Simulation summary

We ran r2SCAN+rVV10 on I41/amd Sn(100) on P-6m2 TaN(10-10), fit 2 and found that its work of separation per unit area is 0.976 J/m2, its minimum atom–atom distance between film and substrate is 2.33 angstrom and its Φ(film) − Φ(substrate) is -1.35 eV.
When Fm-3m HfC(100) on R-3c NdAlO3(01-12) is calculated with r2SCAN+rVV10, the minimum atom–atom distance between film and substrate is 2.05 angstrom.
We ran r2SCAN+rVV10 with HSE06 band edges on 1L-MoTe2/1L-PtS2 and found that its CBM of the top layer relative to the bottom layer is 0.412 eV.
We ran r2SCAN+rVV10 on Sb2Te3(0001) [R-3m] deposited on Si(111) [Fd-3m], coincidence cell 2 and found that its minimum atom–atom distance between film and substrate is 2.58 angstrom.
We ran r2SCAN+rVV10 with HSE06 band edges on Ar(100) [Fm-3m] on HfO2(010) [Pbca] and found that its VBM of the film relative to the substrate is -2.86 eV and its CBM of the film relative to the substrate is 1.54 eV.
When P63/mmc Ti2AlN(0001) on Fm-3m SnF3(111) is calculated with r2SCAN+rVV10, the minimum atom–atom distance between film and substrate is 2.06 angstrom and the potential step due to the interface dipole is -0.808 eV.
When Ag(110) [Fm-3m] deposited on AgCu2PS4(010) [Pmn2_1] is calculated with r2SCAN+rVV10 (remark: this method failed a lab check: work of separation), the work of separation per unit area is 0.834 J/m2.
When Pnma SrSnO3(001) on F-43m BP(110) is calculated with r2SCAN+rVV10, the work of separation per unit area is 2.68 J/m2, the minimum atom–atom distance between film and substrate is 1.45 angstrom and the potential step due to the interface dipole is -1.39 eV.
We ran r2SCAN+rVV10 with HSE06 band edges on GeS(100) [Pnma] on CaB2O4(101) [Pbcn] and found that its VBM of the film relative to the substrate is 3.57 eV and its CBM of the film relative to the substrate is -1.96 eV.
We ran r2SCAN+rVV10 on monolayer BiOCl on Al(100) and found that its unrelaxed work of adhesion is 0.232 J/m2, its interlayer distance is 3.45 angstrom, its WF of the contact is 4.45 eV and its sheet-induced vacuum level shift is 0.0105 eV.
We ran r2SCAN+rVV10 with HSE06 band edges on R-3 MgTiO3(0001) on R-3 NiTiO3(0001) and found that its VBM of the film relative to the substrate is -1.14 eV and its CBM of the film relative to the substrate is -0.0442 eV.
We ran DFT (r2SCAN) on Ba3Ag on amorphous HfO2 (remark: a learned potential made the glass; this method failed a lab check: effective work function on HfO₂) and found that its effective work function is 3.26 eV.
When WO3(010) with an Os(0001) overlayer is calculated with r2SCAN+rVV10, the interfacial distance is 1.94 angstrom.
We ran r2SCAN+rVV10 on Zr2Ni(211) [I4/mcm] deposited on TaAs(101) [I4_1md], coincidence cell 4 and found that its work of separation per unit area is 3.75 J/m2, its minimum atom–atom distance between film and substrate is 2.23 angstrom and its Φ(film) − Φ(substrate) is -0.683 eV.
We ran r2SCAN+rVV10 on MoO2(010) [P2_1/c] deposited on Li2S(110) [Fm-3m], coincidence cell 2 (remark: this method failed a lab check: work of separation) and found that its work of separation per unit area is 1.01 J/m2.
We ran r2SCAN+rVV10 with HSE06 band edges on CuI(111)A [F-43m] on Zn2SiO4(21-31) [R-3] and found that its VBM of the film relative to the substrate is 2.70 eV and its CBM of the film relative to the substrate is 0.402 eV.
We ran r2SCAN+rVV10 on Hf2S(10-10) [P6_3/mmc] deposited on Te(10-10) [P3_121], coincidence cell 2 (remark: this method failed a lab check: work of separation) and found that its work of separation per unit area is 1.75 J/m2.
When Lu(0001) [P6_3/mmc] deposited on ZrO2(101) [P4_2/nmc] is calculated with r2SCAN+rVV10, the minimum atom–atom distance between film and substrate is 2.07 angstrom and the potential step due to the interface dipole is -0.214 eV.
We ran r2SCAN+rVV10 with HSE06 band edges on InSe(0001) [R3m] on ZrO2(101) [P4_2/nmc] and found that its VBM of the film relative to the substrate is 2.53 eV and its CBM of the film relative to the substrate is -2.04 eV.
We ran r2SCAN+rVV10 on orthorhombic Ca3AlAs3 (Pnma) (partner: Ag(001), face: (0 1 0)) and found that its adhesion energy per unit area on Ag(001) calculated with r2SCAN+rVV10 is 1.41 J/m2, its Wad/W_coh with Ag(001) (r²SCAN+rVV10) is 0.55 and its γ_int with Ag(001) (r²SCAN+rVV10) is 0.97 J/m2.
We ran DFT (r2SCAN) on tetragonal La4SnSb2 (I-42d) and found that its mass per unit volume is 6.53 g/cm^3, its formation energy with respect to competing phases is 5 meV atom⁻¹, its E_coh is 4.64 eV atom⁻¹ and its total DOS at the Fermi energy is 1.02 per eV per atom.
We ran DFT (r2SCAN) on BaZnS2 (Pnma) (partner: Ag(001), face: (0 0 1)) and found that its work of adhesion Wad on Ag(001) (r2SCAN) is 0.54 J/m2, its wetting ratio Wad/2γ with Ag(001) (r²SCAN) is 0.27 and its interfacial energy with Ag(001) (r2SCAN) is 1.05 J/m2.
We ran r2SCAN+rVV10 on Hf-terminated SrHfO3(010) with a W(110) overlayer and found that its interfacial distance is 2.15 angstrom.
When Fm-3m Al(100) on P42/mnm CrO2(100) is calculated with r2SCAN+rVV10, the work of separation per unit area is 4.11 J/m2, the minimum atom–atom distance between film and substrate is 1.77 angstrom and the Φ(film) − Φ(substrate) is -2.14 eV.